Computed values

Calculations on the decomposition of SiClF₃* into SiF₃* and Cl* over Ni/Si-terminated NiSi(010) (lattice constants ordered b < a < c) with rev-vdW-DF2 yield a Si-Cl separation at the saddle point for the dissociating bond of 2.15 Å, an imaginary frequency of the transition state (magnitude, rigid slab) of 96 cm⁻¹, a total net Bader charge of the adsorbed species in the TS geometry of -0.25 e and a zero-point energy correction to the forward activation energy of -0.03 eV.
With rev-vdW-DF2, we obtain for bond scission in SiCl₂N(CH₃)₂* yielding SiClN(CH₃)₂* + Cl* on Si-terminated HfSi(210) (axes chosen so that b < c < a) a Si-Cl separation at the saddle point for the dissociating bond of 2.55 Å, an imaginary frequency of the transition state (magnitude, rigid slab) of 63 cm⁻¹, a total net Bader charge of the adsorbed species in the TS geometry of -0.82 e and a zero-point energy correction to the forward activation energy of -0.01 eV.
Calculations on the elementary step SiCl₄* → SiCl₃* + Cl* on the Si termination of Mo₃Si(110) at 7.4 nm⁻² Br precoverage (surface cell area 1.35 nm²) with rev-vdW-DF2 (remark: the saddle has no imaginary mode on a rigid slab; the layer rearranges into a higher form than its reference, and a lower one may exist; a lower path may have been missed) yield a Si-Cl separation at the saddle point for the dissociating bond of 3.42 Å, a total net Bader charge of the adsorbed species in the TS geometry of -0.70 e and a zero-point energy correction to the forward activation energy of -0.03 eV.
Calculations on the dissociation of adsorbed SiH₃Cl into adsorbed SiH₃ and Cl on the Si-terminated C54-TiSi₂(111) surface precovered with 4.4 CH₃CH(CH₃)O/nm² (surface cell area 1.36 nm²) with rev-vdW-DF2 (remark: the layer has a lower arrangement that the search missed; the saddle has no imaginary mode on a rigid slab; the surface itself rearranges; counts from the reactant's rearranged layer; the top may be too high, as its layer is in a higher form than the reactant's; the search may have missed a lower arrangement of the layer; further bonds break past the saddle) yield a Si-Cl separation at the saddle point for the dissociating bond of 2.77 Å, a total net Bader charge of the adsorbed species in the TS geometry of -1.11 e and a zero-point energy correction to the forward activation energy of -0.04 eV.
With rev-vdW-DF2, we obtain for the reaction SiCl4* → SiCl3* + Cl* on Si-terminated NiSi2(111) precovered with 5.2 CH2CHCH2 per nm² (1.15 nm² cell) (remark: the layer has a lower arrangement that the search missed; the surface itself rearranges; the search may have missed a lower arrangement of the layer; the barrier may be too low, as DFT didn't follow the whole path) a Si-Cl separation at the saddle point for the dissociating bond of 2.71 Å, an imaginary frequency of the transition state (magnitude, rigid slab) of 79 cm⁻¹, a total net Bader charge of the adsorbed species in the TS geometry of -0.70 e and a zero-point energy correction to the forward activation energy of -0.04 eV.